Calculated properties

Formula  Case  Theory  Remark  Emission width at 0 K (hole capture at charge +2) [eV]
monoclinic hafnium oxide  nearest-neighbor $\mathrm{N_{O}}$–$\mathrm{Ta_{Hf}}$ pair, O site, CN = 3 (Hf), d$_{avg}$ = 2.08 Å, M = 1 μB (q = +3), 0 μB (q = +2), metastable at q = +2  DD-r2SCAN  one charge is never the lowest (negative U); the pair isn't bound at some charges; the host also self-traps holes; such values missed their lab check  0.56